formula, theory, grain boundary segregation energy per defect [eV], grain boundary energy [J m⁻²], volume expansion per unit boundary area [angstrom]
Cu Σ7(123) GB + C_i (site 1) + C_i (site 2), PET-MAD (a learned potential), -0.608, 0.109, 0.487
Ru (112̄3) GB with S segregated to interstitial site 1 and C to interstitial site 2, PET-MAD (a learned potential), -1.18, 0.255, 0.689